{"compound": "Si(100)-(2×1) passivated with one F per dimer atom (two per dimer)", "system": "etch step (*Ge)(*Si)(*SiF)SiF + HF(g) → (*Ge)(*Si)SiF2 + *SiHF (HF breaking the Si-Si dimer bond; Ge in place of one of the site's Si neighbours), 1.18 nm² supercell", "method": "r2SCAN+rVV10", "remark": "this method missed its lab check on barriers", "barrier height measured from the adsorbed state [eV]": 1.56, "transition state energy with respect to the separated reactants [eV]": 1.14, "reverse barrier [eV]": 2.84}
{"compound": "dried a-SiO₂ with strained, exposed Si sites and 1.4 free OH/nm²", "system": "reaction PH3 → PH2* + H* (with the H going to the surface's O, opening one of the surface's Si-O bonds), surface cell area 1.45 nm²", "method": "r2SCAN+rVV10", "remark": "this method missed its lab check on barriers; one patch of a glass that a learned potential made; the slab has a lower form", "barrier height measured from the adsorbed state [eV]": 0.98, "ETS relative to the separated reactants [eV]": 0.33}